Simulation summary

With r2SCAN, we obtain for NbMoAl6 in No. 12 a minimum interatomic distance of 2.658 Å. Calculations on Br substituting for S (site 3 of 3) in La3TiAlS7 in P63 (1 in 14) with PBEsol yield a substitution energy E_sub of 0.54 eV. With r2SCAN+rVV10, we obtain for MoAl5 in No. 182 a N(E) within ~0.4 eV of EF of 0.182 states/eV per atom. With HSE06, we obtain for the (100) surface of YScGa in No. 62 (film thickness 7.6 Å) an IP of 3.86 eV. Calculations on a neutral Al-on-Cu antisite in PtNi2CuAl4 in Pmmm (32-atom cell) with r2SCAN yield an average outward movement of the atoms coordinating the defect site of 0.018 Å and a largest host-atom relaxation distance of 0.129 Å. With SevenNet-l3i5 (machine-learned potential), we obtain for ordered In0.75Al0.25Sb in No. 12 a volume per atom of 27.8 Å³/atom. With PBEsol, we obtain for the (100) surface of Tm2Ni2Al in No. 71 (film thickness 4.1 Å) a net spin moment of 0.50 μB per atom. With r2SCAN, we obtain for the (100) surface of CaZnPtGe2 in No. 119 (film thickness 4.2 Å) a work function Φ of 3.66 eV.